Formula & System & Theory & Remark & ¹⁷O quadrupole coupling constant (C_Q) [MHz] & Quadrupolar asymmetry parameter ηQ \\
\hline
InGaZnO4 (amorphous) & O atom (neighbours Ga at 1.91 Å (which has 4 O), Ga at 1.98 Å (4 O), Zn at 2.15 Å (4 O), In at 2.20 Å (5 O); 3.62 Å from the defect) at an O vacancy holding one H (charge +1; as H on metal; the missing O was bonded to 1 In, 1 Ga and 2 Zn; nearest metals Ga at 1.9 Å, Zn at 2.3 Å, Zn at 2.4 Å, In at 2.5 Å and Zn at 3.2 Å) & HSE06 on r2SCAN geometries & such values missed their lab check; a learned potential made the glass & -2.99 & 0.89 \\